Simulation summary

[scalar-relativistic r2SCAN] pair of neutral H and Co atoms in vacuum, lowest-lying state found, taken as positive with the positive pole at Co: net electric dipole at a pair distance of 1.2 Å = 2.07 D
[optB88-vdW//rev-vdW-DF2] splitting of CHOH* into CH* and OH* on the silicon-terminated (021) face of ZrSi₂ (c the shortest axis, b the longest) (remark: the same calculation in rev-vdW-DF2 missed its lab check): barrier height from the adsorbed reactant to the transition state = 0.74 eV
[r2SCAN] interstitial Cl in a-InGaZnO₄ at a reduced density of 5.53 g/cm³, where at charge -1 it settles as chloride, Cl forming 2.28 Å and 2.63 Å bonds to Zn, Fermi level at the bottom of the conduction band, ½Cl₂ as the reference state (remark: a learned potential made the glass; not checked against measurements; one site in one model): energy of formation for charge state -1 = -0.92 eV
[TASK on r2SCAN geometries] 4H-SiC (P63mc) with As on 6.25% of the Si sites (3.0×10²¹ cm⁻³), periodic array of neutral dopants, site beside 4 C (quasi-cubic), at the undoped r2SCAN lattice, site symmetry 3m, no spin-orbit coupling (remark: the same calculation in HSE06 missed its lab check; another form is close in energy, and other methods may prefer it): rigid-band conductivity effective mass of the pure host at the same free-electron density = 0.490 m0, unscreened plasma energy of the undoped host in the rigid-band approximation at the same electron concentration = 2.92 eV
[RPBE//rev-vdW-DF2] ScSi (scandium monosilicide) (space group Cmcm), (110) face, outer planes as cut: Sc/Sc/Si/Si at depths of 0.0/1.0/2.1/2.7 Å, axes: 4.0 × 9.9 × 3.7 Å (remark: not checked against measurements): work function = 3.36 eV
[r2SCAN+rVV10] AlMe3 adsorbed on bare β-Ga2O3(010), undissociated, 0.73 molecules/nm² (remark: partly dissociated, with a bond stretched by over 18%; the surface is metastable, as it has a lower form; at best metastable, as a reacted form is lower in r2SCAN+rVV10): length of the shortest adsorbate-to-surface C-Ga bond = 2.02 Å, length of the shortest adsorbate-to-surface Al-O bond = 1.76 Å, largest adsorption-induced change in Al-C bond length = 0.478 Å, largest adsorption-induced change in C-H bond length = 0.012 Å
[HSE06] 4H-carborundum, Nᵢ center (remark: a lower state may be missing; a charge may not be stable; this method missed its lab check): highest stable charge state = 2 e
[r2SCAN+rVV10] β-Si₃N₄(0001) with NH₂ and NH coverages of 6.0 and 6.0 nm⁻², band of the scissor of NH2 bonded to Si (2 modes per cell) at the reacting site after the step N-H* + Si(nPr)Cl3 → N-Si(nPr)Cl2* + HCl, 1.5 nm² surface cell (remark: such values missed their lab check in r2SCAN+rVV10; the product may have lower forms): harmonic wavenumber of the lowest mode in the band = 1528 cm-1, harmonic wavenumber of the highest mode in the band = 1533 cm-1
[transition-state theory on rev-vdW-DF2//r2SCAN+rVV10] clean Ru(0001) surface, reaction SiMe3Cl → C3H8ClSi* + H* (by C-H scission; SiMe3Cl = chlorotrimethylsilane), A = 1.01 nm², P = 10 Pa (remark: this method missed its lab check on sticking probabilities; assumes that the H is carried off): log10(r_net / s⁻¹) per site at 150 °C, competing reactions neglected = 2.6, log10(r_net / s⁻¹) per site at 250 °C, competing reactions neglected = 2.2, log10(r_net / s⁻¹) per site at 350 °C, competing reactions neglected = 1.9, log10(r_net / s⁻¹) per site at 450 °C, competing reactions neglected = 1.8
[ωB97X-D3(BJ)] gaseous HfI⁺, singlet, cation of: hafnium monoiodide: Hf partial atomic charge (Hirshfeld) = 0.86 e, I partial atomic charge (Hirshfeld) = 0.14 e
[harmonic transition-state theory on r2SCAN+rVV10//rev-vdW-DF2] the reaction Rh(C2H5)Cl2* → Rh(C2H4)Cl2* + H* on Rh(111) (remark: the same calculation in rev-vdW-DF2 missed its lab check on barriers; the slab's lower magnetic state isn't used): log10 of the forward rate coefficient in s⁻¹ at 200 °C = 7.9, log10 of the forward rate coefficient in s⁻¹ at 300 °C = 8.7, log10 of the forward rate coefficient in s⁻¹ at 400 °C = 9.4, log10 of the reverse rate constant in s⁻¹ at 300 °C, per site at unit coverages = 4.6
[transition-state theory on optB88-vdW//r2SCAN+rVV10] clean Mo(110) surface, reaction WF6 → WF5* + F*, A = 1.12 nm², P = 10 Pa (remark: r2SCAN+rVV10 missed its lab check on sticking probabilities; a higher saddle may lie on the way; a lower path may exist; the adsorbed molecule has a nearly broken bond): Arrhenius activation energy of the reaction from the adsorbed state at 250 °C = 0.57 eV, log10 of the surface reaction rate constant relative to the adsorbed state, k in s⁻¹, T = 250 °C = 7.2, log10 of the one-way (forward) rate per site in s⁻¹ at 250 °C, with no reverse reaction = 4.1
[HSE06] elemental silicon-I, Tcᵢ center, charge -1, spin 1, about Td symmetry, nucleus: Si with 4 Si at 2.35 to 2.36 Å, 8.17 Å from the atom with the most spin, mean of 12 alike (remark: sensitive to the k-mesh): Voronoi atomic spin population ρ = 0.005 electrons, integrated s spin density inside the atomic PAW sphere = 0.001 electrons, local p-channel spin population (PAW-sphere projection) = 0.001 electrons
[r2SCAN on r2SCAN+rVV10 geometries] (0001) face of wurtzite-structure ZnO after hydroxylation, carrying 5.6 OH bridges per nm², C atom (in C2H3O2; bonded to 3 H and C) of reacted acetic acid (split into C2H3O2 (on Zn) and H (on O)), surface coverage 0.92 nm⁻² (remark: the slab has an unscreened polarization field; other products may be lower): Bader charge on C in the ground state = 0.01 e, Bader atomic charge q(C) in the core-hole final state, hole charge counted = -1.10 e, adsorbate Bader electron gain in the core-hole state (overstates charge transfer) = 0.14
[HSE06] fluorine incorporated in place of oxygen in an amorphous oxide of In, Ga and Zn in the atomic ratio 1:4:1, O site with nearest neighbors before doping at 1.96 and 1.98 Å (Zn), 2.02 Å (Ga) and 2.17 Å (In), EC − EF = 0, energies referred to ½F₂ and ½O₂ (remark: a learned potential made the glass; not checked against measurements; one site in one model): energy of formation for charge state +1 = -0.55 eV, energy of formation for charge state -1 = 0.01 eV
[RPBE//rev-vdW-DF2] the reaction Al(CH3)Br* → Al(CH3)* + Br* on W(110) (remark: a bond is so stretched that an adsorbate may be little more than its pieces): barrier height from the adsorbed reactant to the transition state = 0.02 eV
[r2SCAN+rVV10] tetragonal (P42/nmc) Hf0.5Zr0.5O2 with Be on 3.12% of the cation sites and compensating vacancies on 1.56% of the O sites, clamped to the polar phase's (001) plane at -2% biaxial strain, in its own lowest orientation, one quasi-random Zr16Hf15BeO63 cell (remark: not checked against measurements): shortest lattice parameter of the pseudocubic cell = 4.937 Å, intermediate pseudocubic lattice parameter = 5.110 Å, longest cell edge in the pseudocubic setting = 5.139 Å
[r2SCAN + Boltzmann transport with a constant mean free path] Mo₃B₂ (space group P4/mbm), r²SCAN geometry (remark: this method missed its lab check): Hall carrier density at 295 K from the absolute value of the average Hall coefficient = 5.41 ×10²² cm⁻³, Hall mobility at 295 K divided by the mean free path in nm = 1.31 cm²/Vs
[HSE06] HfO₂:La,Mo (6.25 and 3.12 cat%, respectively) in the monoclinic P21/c phase, zero stress, one Hf₂₉La₂MoO₆₄ special quasirandom structure (SQS) (remark: not checked against measurements): average high-frequency dielectric constant ε∞ = 4.32
[HSE06] CuAu-I ordered InGaAs2 (space group P-4m2), interstitial H, an ordered alloy, in its lowest form at each charge (remark: not checked against measurements): change in charged-state formation energy at EF = VBM, q = +1, hydrostatic ΔV/V = -1.5% = 91 meV, change in charged-state formation energy at EF = VBM, q = +1, hydrostatic ΔV/V = +1.5% = -88 meV, change in defect formation energy at -2% biaxial strain in the (001) plane for charge state +1, with the Fermi level at the VBM = 219 meV, change in defect formation energy at +2% biaxial strain in the (001) plane for charge state +1, with the Fermi level at the VBM = -183 meV, change in defect formation energy at -1% strain under uniaxial stress along [100] of the tetragonal cell for charge state +1, most favorable orientation, Fermi level at the VBM = 72 meV, change in defect formation energy at +1% strain under uniaxial stress along [100] of the tetragonal cell for charge state +1, most favorable orientation, Fermi level at the VBM = -40 meV
[r2SCAN] amorphous InGaZnO_x (In/Ga/Zn molar ratio 3/1/2), Ga atom (bonded to 4 O; 3.17 Å from the defect) at an O vacancy holding two H (charge 0; as two H on metals; the missing O was bonded to 2 In, 1 Ga and 1 Zn; nearest metals In at 2.1 Å, In at 2.1 Å, Ga at 2.3 Å, Zn at 2.8 Å and Ga at 3.3 Å) (remark: such values missed their lab check; a learned potential made the glass; includes a lasting rearrangement of the glass): ⁷¹Ga QCC (C_Q) = -14.8 MHz, electric field gradient asymmetry parameter = 0.83
[HSE06 ΔSCF] orthorhombic Hf0.5Zr0.5O2(100) on amorphous SiO2, Hf atom (bonded to 6 O at 2.04 to 2.22 Å; 2.2 Å from the defect's centre; 1.5 Å into the orthorhombic Hf0.5Zr0.5O2 from the interface) at an O vacancy (charge +2; 0.4 Å into the orthorhombic Hf0.5Zr0.5O2 from the interface) in a stack (remark: atoms' shifts narrowly missed their lab check; one small model of the interface; the alloy is an ordered stand-in; atoms move off their sites; the frozen core made Hf's shifts 21% too large in test molecules): core-level Hf 4f binding-energy shift (relative to the mean line inside the orthorhombic Hf0.5Zr0.5O2 without the defect) = 0.97 eV
[optB88-vdW//rev-vdW-DF2] Al(CH₃)Cl₂(ads) → AlCl₂(ads) + CH₃(ads) on mixed-terminated (Al/Sc) Al₃Sc(111) (remark: the same calculation in rev-vdW-DF2 missed its lab check): barrier height from the adsorbed reactant to the transition state = 0.82 eV, energy of the activated complex relative to the reactant in the gas phase = -0.91 eV
[HSE06] Au atom adsorbed on the surface of a freestanding 1T-HfS₂ monolayer (remark: depends on the cell's size; not checked against measurements): neutral-state formation energy with face-centred cubic gold as the reference phase = 2.35 eV